crystal	space group	system	functional	remark	result
Os	P63/mmc	free-standing 1.08 nm thick (0001) film, 5 atomic layers, with 7.7 O atoms/nm² adsorbed in an ordered layer on the top face, 300 K, current along [1-100]	DFT-r2SCAN	not checked against measurements	ballistic conductance per unit width G/W 16.5 G₀/nm; ballistic Landauer conductance per cross-sectional area G/A 1.18 ×10¹⁵ S/m²; bulk-normalized ballistic conductance per area 1.05; relative conductivity σ/σ$_{bulk}$ (constant-τ approximation, same τ for both) 0.751; ballistic conductance ratio G/G$_{clean}$ (same crystallographic direction) 0.759
Al3Ir	P63/mmc	free-standing 3.1 nm thick (0001) film, 24 atomic layers, both faces Al-terminated and cut 1.32 Å above the next Al/Ir layer, 300 K, current along [11-20]	DFT-r2SCAN	not checked against measurements; magnetic here, unlike the bulk, perhaps spuriously	width-normalized ballistic conductance at ΔE$_{F}$ = -0.2 eV 11.1 G₀/nm; width-normalized ballistic conductance at ΔE$_{F}$ = -0.1 eV 11.4 G₀/nm; width-normalized ballistic conductance at ΔE$_{F}$ = +0.1 eV 11.1 G₀/nm; width-normalized ballistic conductance at ΔE$_{F}$ = +0.2 eV 11.0 G₀/nm
orthorhombic titanium silicide TiSi	#62	freestanding 1.75-nm-thick (001)-oriented thin film, 28-atomic-layer slab, Si/Ti-terminated on both sides with an as-cut spacing of 1.13 Å to the next Si/Ti layer, transport along [010] at 300 K	PBEsol on rescaled r2SCAN geometries	not checked against measurements	width-normalized ballistic conductance at ΔE$_{F}$ = -0.2 eV 8.50 G₀/nm; width-normalized ballistic conductance at ΔE$_{F}$ = -0.1 eV 7.64 G₀/nm; width-normalized ballistic conductance at ΔE$_{F}$ = +0.1 eV 5.86 G₀/nm; width-normalized ballistic conductance at ΔE$_{F}$ = +0.2 eV 6.36 G₀/nm
tetragonal Al-Hf compound Al$_{3}$Hf	#139	freestanding 0.81-nm-thick (101)-oriented thin film, D0₂₂ structure, 9 atomic layers, Al-terminated on both faces with the cut 0.90 Å above the next Al layer, 300 K, current along [1$\bar{1}$$\bar{1}$]	DFT-r2SCAN	not checked against measurements; partly reconstructed from the ideal cut	ballistic conductance per unit width G/W 3.00 G₀/nm; ballistic Landauer conductance per cross-sectional area G/A 0.288 ×10¹⁵ S/m²; bulk-normalized ballistic conductance per area 0.595; relative conductivity σ/σ$_{bulk}$ (constant-τ approximation, same τ for both) 0.468
cubic Ni	#225	freestanding 1.4-nm-thick (111)-oriented thin film, 7-layer slab at 300 K, current in the [1$\bar{2}$1] direction	r2SCAN on rescaled PBEsol geometries	not checked against measurements	width-normalized ballistic conductance at ΔE$_{F}$ = -0.2 eV 24.3 G₀/nm; width-normalized ballistic conductance at ΔE$_{F}$ = -0.1 eV 24.9 G₀/nm; width-normalized ballistic conductance at ΔE$_{F}$ = +0.1 eV 26.4 G₀/nm; width-normalized ballistic conductance at ΔE$_{F}$ = +0.2 eV 26.5 G₀/nm
hexagonal molybdenum phosphide MoP	#187	freestanding 0.84-nm-thick (10$\bar{1}$0)-oriented thin film, asymmetric slab of 6 atomic layers, ordered O adlayer of 9.7 atoms/nm² on the P-terminated top surface, T = 300 K, transport along [0001]	PBEsol on rescaled r2SCAN geometries	not checked against measurements	ballistic conductance per unit width G/W 4.32 G₀/nm; ballistic Landauer conductance per cross-sectional area G/A 0.401 ×10¹⁵ S/m²; bulk-normalized ballistic conductance per area 0.528; relative conductivity σ/σ$_{bulk}$ (constant-τ approximation, same τ for both) 0.247; ballistic conductance ratio G/G$_{clean}$ (same crystallographic direction) 0.498
cubic Sc-Al compound ScAl	#221	freestanding 2.87-nm-thick (100)-oriented thin film, 17-atomic-layer slab, Al termination on both surfaces, 300 K, current ∥ [011]	DFT-r2SCAN	not checked against measurements	ballistic conductance per unit width G/W 14.1 G₀/nm; ballistic Landauer conductance per cross-sectional area G/A 0.382 ×10¹⁵ S/m²; bulk-normalized ballistic conductance per area 0.987; relative conductivity σ/σ$_{bulk}$ (constant-τ approximation, same τ for both) 0.910
orthorhombic rhodium silicide RhSi	#62	freestanding 0.46-nm-thick (010)-oriented thin film, 3-layer slab at 300 K, current in the [100] direction	PBEsol on rescaled r2SCAN geometries	not checked against measurements; functionals differ widely on its moments	width-normalized ballistic conductance at ΔE$_{F}$ = -0.2 eV 2.24 G₀/nm; width-normalized ballistic conductance at ΔE$_{F}$ = -0.1 eV 2.77 G₀/nm; width-normalized ballistic conductance at ΔE$_{F}$ = +0.1 eV 2.96 G₀/nm; width-normalized ballistic conductance at ΔE$_{F}$ = +0.2 eV 3.18 G₀/nm
hexagonal Co	#194	freestanding 3.96-nm-thick (0001)-oriented thin film, 20-layer slab at 300 K, current in the [11$\bar{2}$0] direction	RPBE on rescaled PBEsol geometries	not checked against measurements	ballistic conductance per unit width G/W 55.4 G₀/nm; ballistic Landauer conductance per cross-sectional area G/A 1.06 ×10¹⁵ S/m²; bulk-normalized ballistic conductance per area 0.992; relative conductivity σ/σ$_{bulk}$ (constant-τ approximation, same τ for both) 1.00; majority-spin fraction of the ballistic conductance 46 %
tetragonal tungsten nitride W$_{2}$N	#141	freestanding 1.18-nm-thick (001)-oriented thin film, 18 atomic planes thick, symmetric W-terminated slab cut 0.14 Å above the nearest underlying N layer, at 300 K, I ∥ the poorer-conducting in-plane <100> axis	DFT-r2SCAN	not checked against measurements	width-normalized ballistic conductance at ΔE$_{F}$ = -0.2 eV 9.74 G₀/nm; width-normalized ballistic conductance at ΔE$_{F}$ = -0.1 eV 9.31 G₀/nm; width-normalized ballistic conductance at ΔE$_{F}$ = +0.1 eV 8.57 G₀/nm; width-normalized ballistic conductance at ΔE$_{F}$ = +0.2 eV 7.83 G₀/nm
hexagonal niobium silicide NbSi$_{2}$	#180	freestanding 0.43-nm-thick (10$\bar{1}$1)-oriented thin film, 11-layer slab, Si-terminated on both sides, outermost Si–Si interlayer spacing 0.67 Å before relaxation, transport along [11$\bar{2}$$\bar{3}$] at 300 K	RPBE on rescaled r2SCAN geometries	not checked against measurements; the relaxation wasn't fully converged; functionals differ widely on its moments; very sensitive to the Fermi level	width-normalized ballistic conductance at ΔE$_{F}$ = -0.2 eV 2.01 G₀/nm; width-normalized ballistic conductance at ΔE$_{F}$ = -0.1 eV 1.66 G₀/nm; width-normalized ballistic conductance at ΔE$_{F}$ = +0.1 eV 2.05 G₀/nm; width-normalized ballistic conductance at ΔE$_{F}$ = +0.2 eV 1.58 G₀/nm
cubic cobalt silicide CoSi	#198	freestanding 1.75-nm-thick (100)-oriented thin film, 32 at. layers, each face Co/Si-term. and cut 0.87 Å above next Co/Si layer, ordered N(ads) on top face, 5.2 at./nm², T = 300 K, I ∥ higher-conductance in-plane <100>	RPBE on rescaled r2SCAN geometries	not checked against measurements; functionals differ widely on its moments	ballistic conductance per unit width G/W 3.67 G₀/nm; ballistic Landauer conductance per cross-sectional area G/A 0.160 ×10¹⁵ S/m²; bulk-normalized ballistic conductance per area 2.12; relative conductivity σ/σ$_{bulk}$ (constant-τ approximation, same τ for both) 1.77; majority-spin fraction of the ballistic conductance 55 %; ballistic conductance ratio G/G$_{clean}$ (same crystallographic direction) 0.724
orthorhombic titanium silicide TiSi$_{2}$	#63	freestanding 4.96-nm-thick (010)-oriented thin film, atomic layers: 36, termination: Si on Ti (both faces), unrelaxed first interlayer spacing: 1.99 Å, temperature: 300 K, current direction: [001]	RPBE on rescaled r2SCAN geometries	not checked against measurements	width-normalized ballistic conductance at ΔE$_{F}$ = -0.2 eV 26.1 G₀/nm; width-normalized ballistic conductance at ΔE$_{F}$ = -0.1 eV 25.9 G₀/nm; width-normalized ballistic conductance at ΔE$_{F}$ = +0.1 eV 24.7 G₀/nm; width-normalized ballistic conductance at ΔE$_{F}$ = +0.2 eV 25.2 G₀/nm
trigonal Pt-Al compound Pt$_{2}$Al$_{3}$	#164	freestanding 3.11-nm-thick (0001)-oriented thin film, atomic layers: 30, termination: Al on Pt (both faces), unrelaxed first interlayer spacing: 0.97 Å, temperature: 300 K, current direction: [1$\bar{1}$00]	RPBE on rescaled r2SCAN geometries	not checked against measurements	width-normalized ballistic conductance at ΔE$_{F}$ = -0.2 eV 20.2 G₀/nm; width-normalized ballistic conductance at ΔE$_{F}$ = -0.1 eV 19.9 G₀/nm; width-normalized ballistic conductance at ΔE$_{F}$ = +0.1 eV 17.3 G₀/nm; width-normalized ballistic conductance at ΔE$_{F}$ = +0.2 eV 16.0 G₀/nm
Re	P63/mmc	free-standing 1.34 nm thick (0001) film, 6 atomic layers, 300 K, current along [1-100]	PBEsol + non-self-consistent spin-orbit coupling on rescaled r2SCAN geometries	not checked against measurements	width-normalized ballistic conductance at ΔE$_{F}$ = -0.2 eV 21.4 G₀/nm; width-normalized ballistic conductance at ΔE$_{F}$ = -0.1 eV 21.0 G₀/nm; width-normalized ballistic conductance at ΔE$_{F}$ = +0.1 eV 17.3 G₀/nm; width-normalized ballistic conductance at ΔE$_{F}$ = +0.2 eV 16.3 G₀/nm
cubic Au-Al compound AuAl$_{2}$	#225	freestanding 0.5-nm-thick (100)-oriented thin film, 3-atomic-layer slab, Al termination on both surfaces, 300 K, current ∥ [011]	RPBE on rescaled r2SCAN geometries	not checked against measurements	ballistic conductance per unit width G/W 6.83 G₀/nm; ballistic Landauer conductance per cross-sectional area G/A 1.04 ×10¹⁵ S/m²; bulk-normalized ballistic conductance per area 1.49; relative conductivity σ/σ$_{bulk}$ (constant-τ approximation, same τ for both) 1.19
trigonal Pd-Al compound Pd$_{2}$Al$_{3}$	#164	freestanding 3.1-nm-thick (0001)-oriented thin film, atomic layers: 30, termination: Al on Pd (both faces), unrelaxed first interlayer spacing: 1.02 Å, temperature: 300 K, current direction: [11$\bar{2}$0]	PBEsol on rescaled r2SCAN geometries	not checked against measurements	ballistic conductance per unit width G/W 21.8 G₀/nm; ballistic Landauer conductance per cross-sectional area G/A 0.546 ×10¹⁵ S/m²; bulk-normalized ballistic conductance per area 0.979; relative conductivity σ/σ$_{bulk}$ (constant-τ approximation, same τ for both) 0.901
cubic Mo	#229	freestanding 1.18-nm-thick (111)-oriented thin film, 13 layers of atoms, upper face decorated with ordered nitrogen adatoms (5.8 nm⁻²), J ∥ [10$\bar{1}$], T = 300 K	PBEsol on rescaled r2SCAN geometries	not checked against measurements	width-normalized ballistic conductance at ΔE$_{F}$ = -0.2 eV 8.35 G₀/nm; width-normalized ballistic conductance at ΔE$_{F}$ = -0.1 eV 8.38 G₀/nm; width-normalized ballistic conductance at ΔE$_{F}$ = +0.1 eV 5.41 G₀/nm; width-normalized ballistic conductance at ΔE$_{F}$ = +0.2 eV 5.38 G₀/nm
cubic tantalum nitride TaN	#225	freestanding 0.38-nm-thick (111)-oriented thin film, 3-atomic-layer slab, Ta termination on both surfaces, 300 K, current ∥ [10$\bar{1}$]	PBEsol + non-self-consistent spin-orbit coupling on rescaled r2SCAN geometries	not checked against measurements	ballistic conductance per unit width G/W 5.25 G₀/nm; ballistic Landauer conductance per cross-sectional area G/A 1.07 ×10¹⁵ S/m²; bulk-normalized ballistic conductance per area 0.682; relative conductivity σ/σ$_{bulk}$ (constant-τ approximation, same τ for both) 0.427
Cu2Al3	P-3m1	free-standing 1.84 nm thick (10-10) film, 16 atomic layers, both faces Al-terminated, 300 K, current along [0001]	PBEsol on rescaled r2SCAN geometries	not checked against measurements	width-normalized ballistic conductance at ΔE$_{F}$ = -0.2 eV 9.24 G₀/nm; width-normalized ballistic conductance at ΔE$_{F}$ = -0.1 eV 9.44 G₀/nm; width-normalized ballistic conductance at ΔE$_{F}$ = +0.1 eV 8.63 G₀/nm; width-normalized ballistic conductance at ΔE$_{F}$ = +0.2 eV 8.08 G₀/nm
cubic Ru-Al compound RuAl	#221	freestanding 4.01-nm-thick (110)-oriented thin film, 19-layer slab at 300 K, current in the [1$\bar{1}$0] direction	DFT-r2SCAN	not checked against measurements; a slightly lower magnetic state may exist	ballistic conductance per unit width G/W 51.2 G₀/nm; ballistic Landauer conductance per cross-sectional area G/A 0.990 ×10¹⁵ S/m²; bulk-normalized ballistic conductance per area 0.727; relative conductivity σ/σ$_{bulk}$ (constant-τ approximation, same τ for both) 0.592
tetragonal Ti-Al compound TiAl	#123	freestanding 1.27-nm-thick (110)-oriented thin film, indices referred to the 4-atom cell, 9 layers, both surfaces Al-terminated, 300 K, current along [001]	PBEsol on rescaled r2SCAN geometries	not checked against measurements; a lower magnetic state may have been missed	width-normalized ballistic conductance at ΔE$_{F}$ = -0.2 eV 9.76 G₀/nm; width-normalized ballistic conductance at ΔE$_{F}$ = -0.1 eV 9.60 G₀/nm; width-normalized ballistic conductance at ΔE$_{F}$ = +0.1 eV 8.13 G₀/nm; width-normalized ballistic conductance at ΔE$_{F}$ = +0.2 eV 9.52 G₀/nm
NbP	I41md	free-standing 0.67 nm thick (100) film, 4 atomic layers, with 2.6 F atoms/nm² adsorbed in an ordered layer on the top face, 300 K, current along [001]	RPBE on rescaled r2SCAN geometries	not checked against measurements	ballistic conductance per unit width G/W 2.15 G₀/nm; ballistic Landauer conductance per cross-sectional area G/A 0.248 ×10¹⁵ S/m²; bulk-normalized ballistic conductance per area 9.41; relative conductivity σ/σ$_{bulk}$ (constant-τ approximation, same τ for both) 7.88; ballistic conductance ratio G/G$_{clean}$ (same crystallographic direction) 0.905